Computed values

r²SCAN predicts that a (1 1 1)-oriented Ga3Mg5 surface in No. 140 has a WF of 3.82 eV.
r²SCAN predicts that a (0001)-oriented Nb2TaLiNa2O6 surface in No. 187 has a surface formation energy of 0.88 J m-2.
r²SCAN+U gives Pt2NiO6 in No. 15 a net magnetization of 0.00 μB per atom.
r²SCAN gives diamond cubic elemental silicon in No. 227 a formation energy from the elements of 0.00 eV atom⁻¹.
r²SCAN+rVV10, harmonic predicts that OsSb2 in Pnnm (element: Sb) has a r2SCAN+vdW rms vibrational amplitude of Sb per Cartesian direction at 298 K of 0.061 Å.
HSE06 gives MoLi4O5 in No. 2 a band strength A of the most intense infrared absorption with the HSE06 hybrid functional of 785 km/mol per formula unit, a HSE06 total integrated infrared absorption intensity per unit volume of 96.60 km/mol per Å³, a fraction of the total IR intensity in the strongest line (HSE06) of 9 % and a highest Γ-point phonon frequency without LO–TO splitting (HSE06) of 852 1/cm.
r²SCAN predicts that the (110) surface of La3Ga3Al2O12 in Ia-3d has a surface formation energy of 1.25 J m-2.
a calculation of the electrons' pair interaction (RPA screening on LDA's bands, with Morel-Anderson retardation) gives Be3Pt2Sc in No. 191 a Coulomb pseudopotential μ* for a phonon energy of 25 meV of 0.10.
r²SCAN+rVV10, from the optical spectrum gives Sc15Os5C19 in Cm (wavelength: 633, thickness: 10) a free-carrier plasma frequency ωp of 2.13 eV.
AMSET (on HSE06's bands) predicts that AlGeTe in No. 166 (wavelength: 940, thickness: 800, diameter: 10, bias: 2.8, gap: HSE06, bands: hse06) has an electron mobility (μe) in the PD of 2806.3 cm² V⁻¹ s⁻¹ and a hole mobility in the photodiode of 402.5 cm² V⁻¹ s⁻¹.
HSE06 gives PdRb16Ge7Cl46 in No. 139 a calculated Eg^SOC of 2.64 eV.
r²SCAN+U predicts that ZnNi17O24Se2 in No. 166 (remark: the magnetic order is undecided) has a net magnetization of 0.14 μB per atom.
HSE06 predicts that Al3Ca2O6 in No. 186 has a calculated Eg^dir of 1.99 eV, a density of 2.10 g/cm3 and an E_hull (compound itself excluded from the hull) of 108 meV per atom.
a learned potential, quasi-harmonic to first order, on a structure that the potential relaxed and DFT didn't gives ReMoSi2 in No. 187 an average linear thermal expansion coefficient at 300 K (machine-learning potential) of 4.8 ppm/°C, a mean αL (ML potential, 300–1000 K) of 5.4 ppm/°C, an average Grüneisen parameter at 300 K from a machine-learning potential of 1.31, an αV KT (300 K, ML potential) of 3.22 MPa/K, a MLIP-predicted coefficient of thermal expansion αa at 300 K of 3.0 ppm/°C and a MLIP-predicted axial thermal expansion coefficient αb at 300 K of 3.0 ppm/°C.
HSE06 predicts that GaLaLi2S4 in No. 121 (remark: with a line 84% as strong at 398 cm⁻¹) has a strongest IR-active phonon frequency from the HSE06 hybrid functional of 357 1/cm.
HSE06 with spin-orbit coupling where it matters, at 300 K gives zinc fluorogermanate in No. 225 a HSE06 electron DOS mass of 0.45 mₑ.
r²SCAN gives Pb8GaY in No. 65 a formation energy from the elements of -0.10 eV atom⁻¹.
r²SCAN+rVV10 gives KIn2Sb2 in R-3m a density of 4.84 g/cm3, an E_hull (compound itself excluded from the hull) of 52 meV per atom, a cohesive energy of 2.69 eV atom⁻¹ and a D(EF) of 0.28 per eV per atom.
r²SCAN predicts that ordered K0.5Na2.5PO4 in No. 4 has a bulk elastic modulus of 52 GPa.
r²SCAN+U gives ZrCu3O4 in No. 12 a shear elastic modulus of 29 GPa and an E of 78 GPa.
r²SCAN+U with independent particles and r²SCAN+U's gap, at long wavelengths gives VTiO3 in No. 161 a long-wavelength birefringence in the independent-particle approximation of 0.100 and a static refractive index in the independent-particle approximation of 3.28.
G0W0@r²SCAN, with spin-orbit coupling where it matters, at 300 K gives BiAlMgTe in No. 160 a DOS mass of holes mdh from G0W0 quasiparticle bands of 0.27 mₑ.
r²SCAN+rVV10 predicts that ZnCuK2Sb2 in No. 187 has a formation energy from the elements of -0.36 eV atom⁻¹.
HSE06 predicts that Zn3Ni4Sc3Ca2Li2Sb7 in No. 119 has a net magnetization of 0.00 μB per atom.
HSE06 gives bismuth trisulfide in No. 166 a calculated Eg^dir of 1.28 eV. In the lab, Bi2S3 (Pnma) shows a smallest direct gap of 1.7 eV (electrodeposited film).
r²SCAN+rVV10 gives a (0001)-oriented 2H-vanadium(IV) telluride surface an ionisation energy of 5.34 eV.
ensemble Monte Carlo (on r²SCAN's valleys corrected by HSE06) predicts that mercury indium selenide in No. 121 (bands: hse06, direction: fastest, kelvin: 300, field: 20, length: 50) has a peak electron drift velocity of 1.51 10⁷ cm/s, a field E at which electron vd reaches 90% of v_max of 18 kV/cm, an electron peak-velocity field of 23 kV/cm, a relative decrease in electron velocity between the peak-velocity field and twice that field of 30 %, an electron drift velocity vd at E = 20 kV/cm of 1.44 10⁷ cm/s and an electron ⟨E⟩ at 20 kV/cm of 0.240 eV.
r²SCAN predicts that Pd2Ba3 in No. 164 has a volume of 41.4 Å3/atom.
PBEsol gives TaHf2GaO8 in No. 121 a maximum longitudinal piezoelectric stress coefficient of 3.20 C/m2, a maximum longitudinal piezoelectric voltage coefficient of 189.0 mV m/N, a hydrostatic charge constant (dh) of 0.0 pC/N, a highest piezoelectric coupling k² for thickness-longitudinal vibration of 11.6 % and a maximum thickness-shear electromechanical coupling coefficient k² of 91.1 %.
Boltzmann equation in r²SCAN+rVV10 predicts that Nb2SiTe4 in No. 14 (temperature: 300) has a κl,avg (300 K, phonon BTE, r2SCAN) of 12.28 W/m-K, a smallest eigenvalue of the κL tensor at 300 K (r2SCAN-BTE) of 1.42 W/m-K, a ratio of the largest to the smallest principal lattice thermal conductivity at 300 K in r2SCAN with van der Waals interactions of 12.8, a mode-averaged phonon linewidth normalized by frequency at 300 K in r2SCAN with van der Waals corrections of 0.8 % and a wave-like tunneling fraction of the lattice thermal conductivity at 300 K from the Boltzmann transport equation with r2SCAN of 1.00 %.
r²SCAN gives Nb3CsSe3 in No. 11 a density of 5.51 g/cm3, an E_hull (compound itself excluded from the hull) of 11 meV per atom, a cohesive energy of 4.91 eV atom⁻¹ and a D(EF) of 0.48 per eV per atom.
r²SCAN predicts that TaHfPS in No. 44 has a net magnetization of 0.00 μB per atom.